DFT results

With r2SCAN, we obtain for CrCuPt2 [P4/mmm, No. 123] a magnetisation μ_0M of 0.69 T and a P(E_F) of 71 %. Calculations on Ti4Fe7Ge6 [Im-3m] with r2SCAN yield a magnetisation μ_0M of 0.35 T and a P(E_F) of -3 %. With r2SCAN+U+rVV10, we obtain for Cl6KMnTl2 [P-1, No. 2] a magnetisation μ_0M of 0.17 T. With r2SCAN+U+rVV10, we obtain for Br4Mn [C2/c, No. 15] a magnetisation μ_0M of 0.26 T and a P(E_F) of 95 %. With r2SCAN, we obtain for Sr5InAl2 [I4/mcm] a magnetisation μ_0M of 0.016 T and a P(E_F) of 40 %. With r2SCAN, we obtain for ScNiRhPd [Pmmm] a magnetisation μ_0M of 0.22 T and a P(E_F) of -43 %. Calculations on Hf4N4V [I4/m, No. 87] with r2SCAN yield a magnetisation μ_0M of 0.13 T and a P(E_F) of -57 %. Calculations on CeCl8Rb6 [Fm-3m, No. 225] with r2SCAN+U yield a magnetisation μ_0M of 0.033 T and a P(E_F) of 81 %. With r2SCAN, we obtain for CSc4Si2 [C2/m, No. 12] a magnetisation μ_0M of 0.19 T and a P(E_F) of 33 %. Calculations on Ca3H2In [Cmcm, No. 63] with r2SCAN yield a magnetisation μ_0M of 0.079 T and a P(E_F) of -40 %. With r2SCAN+U, we obtain for MnNaO7P2 [P2_1, No. 4] a magnetisation μ_0M of 0.35 T. Calculations on CrF6In2Zn [I4/mmm, No. 139] with r2SCAN+U yield a magnetisation μ_0M of 0.32 T.